## Hf3Ti3CoTe2 (P-62m)
r²SCAN results
nearest-neighbour bond length d(Ti–Co): 2.47 angstrom
nearest-neighbour bond length d(Hf–Te): 2.89 angstrom

## ScAg2Sn (Pmmn)
r²SCAN results
Ag–Ag nearest-neighbor distance: 2.85 angstrom
nearest-neighbour bond length d(Ag–Sn): 2.91 angstrom
nearest-neighbour bond length d(Sc–Sn): 3.02 angstrom

## MnRu3Ga2 (Cmmm)
r²SCAN results
nearest-neighbour bond length d(Ru–Ga): 2.55 angstrom
nearest-neighbour bond length d(Mn–Ru): 2.59 angstrom

## Pd12Pt3Zn (P4/mmm)
r²SCAN results
Pd–Pd nearest-neighbor distance: 2.72 angstrom
nearest-neighbour bond length d(Pd–Zn): 2.72 angstrom
nearest-neighbour bond length d(Pd–Pt): 2.76 angstrom

## Tl2PbNp3O12 (C2/m)
r2SCAN+U results
nearest-neighbour bond length d(Np–O): 1.83 angstrom
nearest-neighbour bond length d(Tl–O): 2.64 angstrom
nearest-neighbour bond length d(Pb–O): 2.80 angstrom

## InGaBr2 (P2_1/m)
r2SCAN+rVV10 results
nearest-neighbour bond length d(Ga–Br): 2.74 angstrom
nearest-neighbour bond length d(In–Br): 3.04 angstrom

## CaAu3Bi (Cmcm)
r²SCAN results
Au–Au nearest-neighbor distance: 2.67 angstrom
nearest-neighbour bond length d(Au–Bi): 3.00 angstrom
nearest-neighbour bond length d(Ca–Au): 3.20 angstrom

## PdPO4·H2O (C2/c)
r²SCAN results
nearest-neighbour bond length d(H–O): 1.00 angstrom
nearest-neighbour bond length d(P–O): 1.53 angstrom
nearest-neighbour bond length d(Pd–O): 2.01 angstrom

## Rb2SrMnI6 (R-3)
r2SCAN+U+rVV10 results
nearest-neighbour bond length d(Mn–I): 2.91 angstrom
nearest-neighbour bond length d(Sr–I): 3.23 angstrom
nearest-neighbour bond length d(Rb–I): 3.63 angstrom

## C14H13BrO3 (P-1)
r2SCAN+rVV10 results
nearest-neighbour bond length d(C–H): 1.08 angstrom
nearest-neighbour bond length d(C–O): 1.21 angstrom
C–C nearest-neighbor distance: 1.33 angstrom
nearest-neighbour bond length d(C–Br): 1.86 angstrom

## CaSbS2Br (C2/m)
r2SCAN+rVV10 results
nearest-neighbour bond length d(Sb–S): 2.48 angstrom
nearest-neighbour bond length d(Ca–S): 2.77 angstrom
nearest-neighbour bond length d(Ca–Br): 2.84 angstrom

## Cm6TeO12 (R-3)
r²SCAN results
nearest-neighbour bond length d(Te–O): 1.96 angstrom
dNN(Cm–O): 2.28 angstrom

## Y2Ni4Zn5 (Fmmm)
r²SCAN results
nearest-neighbour bond length d(Ni–Zn): 2.41 angstrom
nearest-neighbour bond length d(Y–Ni): 2.91 angstrom

## Gd2Fe2I (P6_3/mmc)
r²SCAN results
Fe–Fe nearest-neighbor distance: 2.36 angstrom
nearest-neighbour bond length d(Gd–Fe): 2.92 angstrom
nearest-neighbour bond length d(Gd–I): 3.42 angstrom

## Ti2VSe4 (Cm)
r²SCAN results
nearest-neighbour bond length d(Ti–Se): 2.49 angstrom
nearest-neighbour bond length d(V–Se): 2.54 angstrom

## FrGdCdTe3 (Cmcm)
r2SCAN+rVV10 results
nearest-neighbour bond length d(Cd–Te): 2.79 angstrom
nearest-neighbour bond length d(Gd–Te): 3.14 angstrom
nearest-neighbour bond length d(Fr–Te): 3.88 angstrom

## C14H10BrN3O3S (P-1)
r2SCAN+rVV10 results
nearest-neighbour bond length d(C–S): 1.67 angstrom
nearest-neighbour bond length d(C–Br): 1.90 angstrom

## La2Al3Si (Pmm2)
r²SCAN results
nearest-neighbour bond length d(Al–Si): 2.47 angstrom
Al–Al nearest-neighbor distance: 2.52 angstrom
nearest-neighbour bond length d(La–Al): 3.31 angstrom
nearest-neighbour bond length d(La–Si): 3.32 angstrom

## NiRh3 (P4/mmm)
r²SCAN results
nearest-neighbour bond length d(Ni–Rh): 2.59 angstrom
Rh–Rh nearest-neighbor distance: 2.67 angstrom

## Mn4Rh2As3 (Amm2)
r²SCAN results
nearest-neighbour bond length d(Mn–As): 2.43 angstrom
nearest-neighbour bond length d(Rh–As): 2.45 angstrom

## Mg5PtAu2 (Pbam)
r²SCAN results
nearest-neighbour bond length d(Mg–Pt): 2.66 angstrom
nearest-neighbour bond length d(Mg–Au): 2.75 angstrom

## LiPb2SbSe4 (Imma)
r2SCAN+rVV10 results
nearest-neighbour bond length d(Li–Se): 2.79 angstrom
nearest-neighbour bond length d(Sb–Se): 2.85 angstrom
nearest-neighbour bond length d(Pb–Se): 3.01 angstrom

## SrRu(PO4)2 (C2/m)
r²SCAN results
nearest-neighbour bond length d(P–O): 1.51 angstrom
nearest-neighbour bond length d(Ru–O): 1.93 angstrom
nearest-neighbour bond length d(Sr–O): 2.57 angstrom

## BaSr3Bi4O12 (P1)
r²SCAN results
nearest-neighbour bond length d(Bi–O): 2.12 angstrom
nearest-neighbour bond length d(Sr–O): 2.51 angstrom
nearest-neighbour bond length d(Ba–O): 2.65 angstrom

## K2Np2O7 (Imma)
r²SCAN results
nearest-neighbour bond length d(Np–O): 1.84 angstrom
nearest-neighbour bond length d(K–O): 2.62 angstrom

## TbOsB2 (Pnma)
r²SCAN results
B–B nearest-neighbor distance: 1.78 angstrom
nearest-neighbour bond length d(Os–B): 2.23 angstrom
nearest-neighbour bond length d(Tb–B): 2.62 angstrom

## V3Mo2Rh (P4/mmm)
r²SCAN results
nearest-neighbour bond length d(V–Mo): 2.59 angstrom
nearest-neighbour bond length d(V–Rh): 2.66 angstrom

## Mo2Ni3Ge (P63/mmc)
r²SCAN results
Ni–Ni nearest-neighbor distance: 2.31 angstrom
nearest-neighbour bond length d(Ni–Ge): 2.36 angstrom
nearest-neighbour bond length d(Mo–Ni): 2.75 angstrom

## MgTi2Pt2 (P4/mbm)
r²SCAN results
nearest-neighbour bond length d(Ti–Pt): 2.61 angstrom
nearest-neighbour bond length d(Mg–Pt): 2.89 angstrom

## Ca6AgGa (I4/mmm)
r²SCAN results
nearest-neighbour bond length d(Ca–Ag): 3.18 angstrom
nearest-neighbour bond length d(Ca–Ga): 3.18 angstrom
Ca–Ca nearest-neighbor distance: 3.49 angstrom

## OsCl3 (R-3m)
r2SCAN+rVV10 results
nearest-neighbour bond length d(Os–Cl): 2.26 angstrom

## Ca4ScPd5 (P4/mmm)
r²SCAN results
nearest-neighbour bond length d(Sc–Pd): 2.83 angstrom
nearest-neighbour bond length d(Ca–Pd): 3.01 angstrom